* InI3, sheet: GGA-PBEsol electron affinity χ 4.36 eV
* VReS4, 2D form, uniaxial strain ε_xx = +4.5%, x ∥ shortest lattice vector: optB88-vdW electron affinity χ 4.86 eV
* BiSbSe3, 2D form, -1.2% equibiaxial in-plane strain: GGA-PBEsol electron affinity χ 5.02 eV
* tin diselenide (SnSe2), 2D form, in the unit cell of SnS2: GGA-PBE electron affinity χ 5.00 eV
* Bi2Te2S, 2D form, +1% equibiaxial in-plane strain: GGA-PBE electron affinity χ 4.67 eV
* In2SeS, 2D form: r²SCAN (remark: doubtful) electron affinity χ 4.43 eV
* GeSSe, sheet: optB88-vdW (remark: doubtful) electron affinity χ 5.87 eV
* MoTe2, sheet: GGA-PBEsol electron affinity χ 3.74 eV
* WMo3SSe7, sheet, +1% biaxial strain in its plane: WC (remark: doubtful) electron affinity χ 4.15 eV
* BiSbTe3, 2D form, in-plane uniaxial ε = +1.5%, ⊥ shortest lattice translation, other dimensions kept constant: PBE+D4 electron affinity χ 4.37 eV
* MnI2, sheet: HSE electron affinity χ 3.14 eV
* Tl2Ga2S3Te, 2D form: GGA-PBE (remark: doubtful) electron affinity χ 5.07 eV
* Mo2SeTe3, sheet: WC (remark: doubtful) electron affinity χ 3.97 eV
* SnPbSSe, 2D form, +2.25% equibiaxial in-plane strain: DFT-LDA (remark: doubtful) electron affinity χ 3.28 eV
* tungsten ditelluride (WTe2), 2D form, -1.5% equibiaxial in-plane strain: SCAN electron affinity χ 3.40 eV
* SnO2, sheet, +1% uniaxial strain in its plane, at right angles to a shortest lattice vector: HSE electron affinity χ 5.20 eV
* TiMo3S6Se2, sheet, +1% biaxial strain in its plane: GGA-PBEsol (remark: doubtful) electron affinity χ 5.84 eV
* GeBiSbTe4, 2D form: GGA-PBE (remark: doubtful) electron affinity χ 4.87 eV
* Bi2S3, sheet: rSCAN electron affinity χ 5.33 eV
* ScGe2SbS5, sheet, +2% uniaxial strain along a shortest lattice vector: GGA-PBE (remark: doubtful) electron affinity χ 5.58 eV
* lead sulfide (PbS), 2D form, in the unit cell of PbSe: LAK electron affinity χ 2.75 eV
* GaSbSe2Te, 2D form, +1.5% equibiaxial in-plane strain: HSE06@PBE (remark: doubtful) electron affinity χ 5.09 eV
* MoSe2, sheet, -1% biaxial strain in its plane: GGA-PBEsol electron affinity χ 3.77 eV
* lead selenide (PbSe), 2D form: GGA-PBE electron affinity χ 3.24 eV
* chromium sulfide bromide (CrSBr), 2D form, uniaxially strained in-plane by -1.2%, normal to a shortest lattice vector: MS2 electron affinity χ 4.89 eV
* ZrPtSe2Te2, 2D form: HSE06@PBE (remark: doubtful) electron affinity χ 4.39 eV
* BiSb3Se6, 2D form, +0.75% equibiaxial in-plane strain: WC electron affinity χ 5.25 eV
* Zn2PBr, 2D form: HSE06@PBE (remark: doubtful) electron affinity χ 3.61 eV
* molybdenum trioxide (MoO3), 2D form, -0.75% equibiaxial in-plane strain: GGA-PBE electron affinity χ 6.70 eV
* Al4Te2SeS, 2D form: HSE (remark: doubtful: differences from other cells or methods may come from unequal k-meshes, smearings or other settings) electron affinity χ 3.65 eV
* Zr2P2ClBr, 2D form, +1% equibiaxial in-plane strain: AM05 (remark: doubtful) electron affinity χ 3.86 eV
* CdPb5O6, 2D form, uniaxially strained in-plane by +1%, normal to a shortest lattice vector: revPBE electron affinity χ 1.81 eV